At the r²SCAN level, V4Co5As5 in I-4 shows a 16 component of the elastic stiffness tensor in Voigt notation of -9.7 GPa.

At the r²SCAN level, LaYO4 in Cm shows a 11 component of the elastic stiffness tensor in Voigt notation of 198 GPa, a 12 component of the elastic stiffness tensor in Voigt notation of 128 GPa, a 13 component of the elastic stiffness tensor in Voigt notation of 97.3 GPa, a 22 component of the elastic stiffness tensor in Voigt notation of 212 GPa, a 23 component of the elastic stiffness tensor in Voigt notation of 108 GPa and a 33 component of the elastic stiffness tensor in Voigt notation of 202 GPa.

At the r²SCAN level, molybdenum trioxide in Pna21 shows a 11 component of the elastic stiffness tensor in Voigt notation of 72.2 GPa, a 12 component of the elastic stiffness tensor in Voigt notation of -1.1 GPa, a 13 component of the elastic stiffness tensor in Voigt notation of 20.9 GPa, a 22 component of the elastic stiffness tensor in Voigt notation of 51.3 GPa, a 23 component of the elastic stiffness tensor in Voigt notation of -0.6 GPa and a 33 component of the elastic stiffness tensor in Voigt notation of 164 GPa.

At the r²SCAN level, orthorhombic lanthanum dititanate in Cmc21 shows a 11 component of the elastic stiffness tensor in Voigt notation of 324 GPa, a 12 component of the elastic stiffness tensor in Voigt notation of 95.8 GPa, a 13 component of the elastic stiffness tensor in Voigt notation of 155 GPa, a 22 component of the elastic stiffness tensor in Voigt notation of 218 GPa, a 23 component of the elastic stiffness tensor in Voigt notation of 60.9 GPa and a 33 component of the elastic stiffness tensor in Voigt notation of 192 GPa.

At the r²SCAN+rVV10 and r²SCAN level, Al2SbAs in P-4m2 shows a 11 component of the elastic stiffness tensor in Voigt notation of 123 GPa, a 12 component of the elastic stiffness tensor in Voigt notation of 25.9 GPa, a 13 component of the elastic stiffness tensor in Voigt notation of 48.7 GPa, a 33 component of the elastic stiffness tensor in Voigt notation of 101 GPa, a 44 component of the elastic stiffness tensor in Voigt notation of 47.7 GPa and a 66 component of the elastic stiffness tensor in Voigt notation of 25.8 GPa.

At the r²SCAN level, high-temperature barium metasilicate shows a 11 component of the elastic stiffness tensor in Voigt notation of 133 GPa, a 12 component of the elastic stiffness tensor in Voigt notation of 48.8 GPa, a 13 component of the elastic stiffness tensor in Voigt notation of 33.1 GPa, a 22 component of the elastic stiffness tensor in Voigt notation of 110 GPa, a 23 component of the elastic stiffness tensor in Voigt notation of 39.4 GPa and a 33 component of the elastic stiffness tensor in Voigt notation of 81.3 GPa.

According to r²SCAN, zinc sulfide in P63mc has a 11 component of the elastic stiffness tensor in Voigt notation of 130 GPa, a 12 component of the elastic stiffness tensor in Voigt notation of 60.4 GPa, a 13 component of the elastic stiffness tensor in Voigt notation of 45.4 GPa, a 33 component of the elastic stiffness tensor in Voigt notation of 146 GPa and a 44 component of the elastic stiffness tensor in Voigt notation of 30.9 GPa.

According to r²SCAN, TiYSbO6 in P312 has a 11 component of the elastic stiffness tensor in Voigt notation of 305 GPa, a 12 component of the elastic stiffness tensor in Voigt notation of 142 GPa, a 13 component of the elastic stiffness tensor in Voigt notation of 107 GPa, a 33 component of the elastic stiffness tensor in Voigt notation of 191 GPa, a 44 component of the elastic stiffness tensor in Voigt notation of 81.4 GPa and a 15 component of the elastic stiffness tensor in Voigt notation of 24.1 GPa.

At the r²SCAN level, CdMgGe2P4 in I-4 shows a 16 component of the elastic stiffness tensor in Voigt notation of -0.9 GPa.

According to r²SCAN, Aurivillius-phase calcium bismuth tantalate in Cmc21 has a 11 component of the elastic stiffness tensor in Voigt notation of 138 GPa, a 12 component of the elastic stiffness tensor in Voigt notation of 48.8 GPa, a 13 component of the elastic stiffness tensor in Voigt notation of 23.7 GPa, a 22 component of the elastic stiffness tensor in Voigt notation of 210 GPa, a 23 component of the elastic stiffness tensor in Voigt notation of 42.0 GPa and a 33 component of the elastic stiffness tensor in Voigt notation of 188 GPa.

According to r²SCAN, In3Cs in I-4m2 has a 11 component of the elastic stiffness tensor in Voigt notation of 55.0 GPa, a 12 component of the elastic stiffness tensor in Voigt notation of 7.2 GPa, a 13 component of the elastic stiffness tensor in Voigt notation of 12.1 GPa, a 33 component of the elastic stiffness tensor in Voigt notation of 56.9 GPa, a 44 component of the elastic stiffness tensor in Voigt notation of 15.9 GPa and a 66 component of the elastic stiffness tensor in Voigt notation of 8.0 GPa.

At the r²SCAN+U and HSE06 level, MnBaF5 in P212121 shows a 44 component of the elastic stiffness tensor in Voigt notation of 26.4 GPa, a 55 component of the elastic stiffness tensor in Voigt notation of 15.9 GPa and a 66 component of the elastic stiffness tensor in Voigt notation of 35.6 GPa.

According to r²SCAN+rVV10 and r²SCAN, GaInZnTe2Se2 in C2 has a 44 component of the elastic stiffness tensor in Voigt notation of 30.9 GPa, a 55 component of the elastic stiffness tensor in Voigt notation of 14.6 GPa, a 66 component of the elastic stiffness tensor in Voigt notation of 28.1 GPa, a 15 component of the elastic stiffness tensor in Voigt notation of -0.2 GPa, a 25 component of the elastic stiffness tensor in Voigt notation of 0.1 GPa and a 35 component of the elastic stiffness tensor in Voigt notation of 0.9 GPa.

At the r²SCAN level, AgZn2GaSe4 in I-42m shows a 11 component of the elastic stiffness tensor in Voigt notation of 83.4 GPa, a 12 component of the elastic stiffness tensor in Voigt notation of 52.0 GPa, a 13 component of the elastic stiffness tensor in Voigt notation of 52.3 GPa, a 33 component of the elastic stiffness tensor in Voigt notation of 79.3 GPa, a 44 component of the elastic stiffness tensor in Voigt notation of 32.2 GPa and a 66 component of the elastic stiffness tensor in Voigt notation of 33.5 GPa.

According to r²SCAN, ZnCu2GeTeS3 in Cm has a 44 component of the elastic stiffness tensor in Voigt notation of 45.7 GPa, a 55 component of the elastic stiffness tensor in Voigt notation of 45.5 GPa, a 66 component of the elastic stiffness tensor in Voigt notation of 20.5 GPa, a 15 component of the elastic stiffness tensor in Voigt notation of -0.4 GPa, a 25 component of the elastic stiffness tensor in Voigt notation of -0.6 GPa and a 35 component of the elastic stiffness tensor in Voigt notation of 0.4 GPa.

According to r²SCAN, Ti2NdLiO6 in Pmc21 has a 44 component of the elastic stiffness tensor in Voigt notation of 47.9 GPa, a 55 component of the elastic stiffness tensor in Voigt notation of 88.7 GPa and a 66 component of the elastic stiffness tensor in Voigt notation of 88.9 GPa.

According to r²SCAN+rVV10 and r²SCAN, Ag2SrSiSe4 in I222 has a 44 component of the elastic stiffness tensor in Voigt notation of 18.4 GPa, a 55 component of the elastic stiffness tensor in Voigt notation of 18.5 GPa and a 66 component of the elastic stiffness tensor in Voigt notation of 20.0 GPa.

According to r²SCAN+U and HSE06, MnZn2F6 in R3 has a 15 component of the elastic stiffness tensor in Voigt notation of 1.7 GPa.

At the r²SCAN level, Cu2SrGeS4 in P3221 shows a 11 component of the elastic stiffness tensor in Voigt notation of 107 GPa, a 12 component of the elastic stiffness tensor in Voigt notation of 40.4 GPa, a 13 component of the elastic stiffness tensor in Voigt notation of 43.8 GPa, a 33 component of the elastic stiffness tensor in Voigt notation of 114 GPa, a 44 component of the elastic stiffness tensor in Voigt notation of 32.2 GPa and a 14 component of the elastic stiffness tensor in Voigt notation of -1.6 GPa.

At the r²SCAN+U and HSE06 level, Sc2Ti4O9 in Cc shows a 44 component of the elastic stiffness tensor in Voigt notation of 86.6 GPa, a 55 component of the elastic stiffness tensor in Voigt notation of 78.0 GPa, a 66 component of the elastic stiffness tensor in Voigt notation of 75.1 GPa, a 15 component of the elastic stiffness tensor in Voigt notation of 1.1 GPa, a 25 component of the elastic stiffness tensor in Voigt notation of 5.5 GPa and a 35 component of the elastic stiffness tensor in Voigt notation of 4.4 GPa.

At the r²SCAN+U and HSE06 level, WOF3 in P212121 shows a 44 component of the elastic stiffness tensor in Voigt notation of 35.7 GPa, a 55 component of the elastic stiffness tensor in Voigt notation of 40.5 GPa and a 66 component of the elastic stiffness tensor in Voigt notation of 24.1 GPa.

According to r²SCAN, Er4Na5Si4O16F in I-4 has a 11 component of the elastic stiffness tensor in Voigt notation of 196 GPa, a 12 component of the elastic stiffness tensor in Voigt notation of 89.3 GPa, a 13 component of the elastic stiffness tensor in Voigt notation of 76.8 GPa, a 33 component of the elastic stiffness tensor in Voigt notation of 235 GPa, a 44 component of the elastic stiffness tensor in Voigt notation of 57.7 GPa and a 66 component of the elastic stiffness tensor in Voigt notation of 53.3 GPa.

According to r²SCAN+rVV10 and r²SCAN, HgCd2Te2Se in Cmc21 has a 44 component of the elastic stiffness tensor in Voigt notation of 11.0 GPa, a 55 component of the elastic stiffness tensor in Voigt notation of 11.0 GPa and a 66 component of the elastic stiffness tensor in Voigt notation of 11.8 GPa.

At the r²SCAN level, SnIn2ZnP4 in I-42m shows a 11 component of the elastic stiffness tensor in Voigt notation of 103 GPa, a 12 component of the elastic stiffness tensor in Voigt notation of 53.6 GPa, a 13 component of the elastic stiffness tensor in Voigt notation of 54.2 GPa, a 33 component of the elastic stiffness tensor in Voigt notation of 106 GPa, a 44 component of the elastic stiffness tensor in Voigt notation of 50.7 GPa and a 66 component of the elastic stiffness tensor in Voigt notation of 50.2 GPa.